DFT results

## AlZr6Nb6N15 (C2/m), (001) surface plane
r2SCAN results
surface energy: 0.99 J m⁻²

## hexagonal CoNiP (P-62m), (11-21) surface
r2SCAN results
remark: on the CoP side of (11−21), O next to Ni, H to Co and Ni
dissociative adsorption barrier of gas-phase H2O (r2SCAN): 0.02 eV
kinetic barrier to dissociation of surface-bound H2O with the r2SCAN meta-GGA: 0.82 eV
r2SCAN saddle-point energy for H2O dissociation: 0.02 eV

## ThTaN3 (Pm-3m)
HSE06 results
theoretical bandgap energy: 0.88 eV

## Cu2Hg5Ti4Te6S2 (P-3m1)
r2SCAN results
remark: the magnetic order is undecided
magnetization M: 0.01 Bohr magnetons per atom

## Zn3BeAlAsS4 (C2)
r2SCAN results
magnetization M: 0.00 Bohr magnetons per atom

## TbIr2Si2 (P4/nmm), (100) surface
r2SCAN results
surface energy: 1.87 J m⁻²

## Y2Hf4Ga3N3 (Cmcm)
r2SCAN results
E_f: -1.27 eV atom⁻¹

## Hf5NbC6 (P-3m1)
r2SCAN results
magnetization M: 0.00 Bohr magnetons per atom